With r²SCAN, we obtain for W2Co3Cu (space group R-3m) (same cell size and shape as Nb2Co3Cu) a C13 of 157.7 GPa, a C33 of 385.3 GPa, a C44 of 57.37 GPa, a largest local spin magnetic moment μ_spin of 1.961 μB, a ν (Hill average) of 0.360 and a longitudinal wave velocity of the polycrystalline aggregate of 4.935 km/s.
Calculations on tetragonal CaTiO3 (space group I4/mcm) (-0.75% uniaxial strain along [001]) with rigid-ion Morse (force field) yield an energy relative to the unstrained structure of 0.451 meV atom⁻¹ and a σ_uniaxial (tensile > 0) of -1.728 GPa.
Calculations on MgCoIrSn (space group F-43m) with MACE-MPA-0 (machine-learned potential) yield an E_f of -0.21 eV atom⁻¹.
Calculations on BeZn2Se2Te (space group P3m1) ((10-10)-plane biaxial strain: +0.75%) with r²SCAN yield an electron effective mass of 0.15 m₀.
With LDA, we obtain for NbS2 (space group P63/mmc) a mean density of states in a window of roughly ±0.4 eV centred on EF of 0.589 states/eV per atom.
With vdW-DF2, we obtain for In2TeSe (space group P-6m2) a lowest optical-branch frequency at the BZ center (negative for an imaginary mode) of 15.21 cm^-1.
With GGA-PBEsol, we obtain for Zn2GaMg (space group Pmma) (uniaxial [001] strain of +2%) a mean density of states in a window of roughly ±0.2 eV centred on EF of 0.318 states/eV per atom, an energy relative to the unstrained structure of 1.938 meV atom⁻¹ and a σ_uniaxial (tensile > 0) of 1.903 GPa.
Calculations on AuCd5Ga4 (space group R-3m) with GGA-PBEsol yield a lowest optical-branch frequency at the BZ center (negative for an imaginary mode) of 12.08 cm^-1.
With OFR2, we obtain for RaSrSTe (space group Cm) (remark: doubtful: it includes the strain energy of another functional's geometry) a ΔE relative to the R3m configuration of 18.73 meV atom⁻¹.
Calculations on Ru2Co11NiZn2 (space group I4/mmm) (-1% biaxial strain in the (001) plane) with SOGGA11 yield a net magnetic moment μ of 0.60 Bohr magnetons per atom.
With GGA-PBEsol, we obtain for ordered Hf0.5Ti0.5O2 (space group Pm) a theoretical electronic band gap of 2.27 eV. As measured, Hf0.5Ti0.5O2 (orthorhombic, Pbcn) has an optical gap of 3.42 eV (film, annealed, indirect allowed transition, XPS Hf:Ti 0.38:0.62, optical absorption).
With r²SCAN, we obtain for Zr4Pd5In (space group P4/mmm) (+2% uniaxial deformation along [110], cell otherwise fixed) an average nearest-neighbor distance of 2.852 Å, a smallest first-neighbour distance of zirconium of 2.796 Å and a distance from Zr to its farthest first-shell neighbor of 3.389 Å.